Simulation summary

Calculations on a Zr6FeAl2 contact to InAlAs2(001) with r2SCAN with HSE06 band edges (remark: this method failed its lab check) yield an n-SBH of 0.38 eV and a p-SBH of 0.98 eV.